Computed values

formula	space group	system	functional	remark	average electron effective mass [mₑ]
orthorhombic ordered Cd0.5Zn0.5Ge2O5	Amm2	-	r²SCAN	-	0.24
rhombohedral ordered ScGa0.5Al0.5O3	R3	-	LDA	-	0.72
orthorhombic Al5As6Ga	Pmm2	-	LDA	doubtful	0.34
rhombohedral CdInO4Sc	R3m	+1.5% uniaxial strain along [0001]	RPBE	-	0.25
orthorhombic NbO5Ta	Pmn21	-	LDA	-	0.49
tetragonal ordered CdS0.5Se0.5	P-4m2	-1.2% biaxial strain in the (001) plane	PBE+rVV10L	-	0.08
monoclinic Ge2O6Sn	C2	-1% biaxial strain in the (010) plane	GGA-PBE	-	0.41
orthorhombic ordered Ta1.5Nb0.5O5	Pmm2	-	GGA-PBEsol	-	0.55
rhombohedral ordered In0.8Ga0.2P	R3m	-	GGA-PBE	-	0.05
Hf3SnO8	P-4m2	-	WC	-	0.43
tetragonal ClLaTe	P4/nmm	-3.6% uniaxial strain along [110], other dimensions held	r²SCAN	-	0.41
LaTe2I2	-	sheet, on the lattice of HfTe2I2	r²SCAN	-	1.47